Simulation summary

[GAM] CsLaTe2 (R-3m, no. 166): hole effective mass (harmonic mean over directions) = 0.629 mₑ
[GGA-PBEsol] BaPd4Bi2 (P42/mnm, no. 136), Sn substituting for Bi, 1 in 8: DOS near E_F (about ±0.4 eV) = 0.560 states/eV per atom
[PET-OMAD-S (machine-learned potential)] (100)-oriented Co5NiAl6 surface (P2/m, no. 10), 12.0 Å film: specific surface energy = 2.17 J/m2
[GGA-PBEsol] tavorite-type FeSO4F (C2/c, no. 15), Ti substituting for Fe, 1 in 4 (remark: not the ground state): substitutional energy = -5.97 eV
[HSE] (100)-oriented VIr8Ni2 surface (C2/m, no. 12), 13.0 Å film: calculated energy band gap = 0.00 eV
[r²SCAN+SOC] Ta2V3Sn (P63/mmc, no. 194), neutral H in an interstitial position, 36-atom cell: DOS near E_F (about ±0.4 eV) = 1.000 states/eV per atom
[GGA-PBEsol] (100)-oriented Ir4Pt5 surface (I4/mmm, no. 139), 16.5 Å film: calculated energy band gap = 0.00 eV
[r²SCAN] PbCdS2 (P1, no. 1): calculated widest DOS gap near the Fermi level E_F = 1.298 eV, calculated energy of the lowest unoccupied state relative to the highest occupied state = 1.298 eV
[HISS] (100)-oriented Ir3Rh surface (I4/mmm, no. 139), 9.5 Å film: calculated energy band gap = 0.00 eV
[HISS] Ni3Ge (I4/mmm), (100) surface, 7.2 Å film: vacuum work function = 4.78 eV
[r²SCAN+D3(BJ)-ATM+SOC] Ag2Cu (P3m1, no. 156), Pd substituting for Ag (site 6 of 6), 1 in 24: substitutional energy = -0.47 eV
[GGA-PBEsol] Ga2Ti2O7 (P21/c, no. 14), Zn substituting for Ga, 1 in 8 (remark: doubtful): substitutional energy = 2.91 eV
[LDA] AgGaP2S6 (C2, no. 5): electron band mass = 0.32 mₑ
[HSE] CuPN2 (I-42d, no. 122), Mo substituting for P, 25% Mo (remark: doubtful: differences from other cells or methods may come from unequal k-meshes, smearings or other settings): maximum site-projected spin moment = 0.562 Bohr magnetons
[r²SCAN] (110)-oriented BaCd2 surface (Imma, no. 74), 4.4 Å film (remark: doubtful): DOS near E_F (about ±0.2 eV) = 0.448 states/eV per atom
[SevenNet-0 (machine-learned potential)] IrO2 (P42/mnm), Sc substituting for Ir, 1 in 8: substitutional energy = -6.79 eV
[HSE] KTlS (P21/m, no. 11), neutral K-on-Tl antisite, 36-atom cell: calculated widest DOS gap near the Fermi level E_F = 2.266 eV, calculated energy of the lowest unoccupied state relative to the highest occupied state = 2.266 eV
[r²SCAN] CaPdGa11 (P-1, no. 2), neutral Ga vacancy defect (7-fold site), 26-atom cell, from the pure elements: energy of formation = -0.34 eV
[GGA-PBEsol] MgMnAu14 (P4/mmm, no. 123): DOS near E_F (about ±0.4 eV) = 0.349 states/eV per atom, spin polarization P close to the Fermi level = -16.78 %, maximum site-projected spin moment = 4.194 Bohr magnetons
[HSE] YPtAs (P63/mmc, no. 194), neutral As-on-Pt antisite, 36-atom cell: DOS near E_F (about ±0.4 eV) = 0.231 states/eV per atom
[MACE-MPA-0 (machine-learned potential)] Sr2PtI (P21/m, no. 11) (remark: without LO-TO splitting): ω_max(Γ) = 128 1/cm
[HSE] (110)-oriented fluorite neptunium dioxide surface, 9.4 Å film: maximum site-projected spin moment = 2.651 Bohr magnetons
[r²SCAN] scandium tantalate (P21, no. 4): shortest interatomic distance d_min = 1.950 Å
[LDA+U+SOC] EuAu2Ge2 (I4/mmm), (100) surface, 4.4 Å film: DOS near E_F (about ±0.2 eV) = 0.589 states/eV per atom, maximum site-projected spin moment = 6.736 Bohr magnetons, largest single-atom μ_orb (magnitude) = 0.017 Bohr magnetons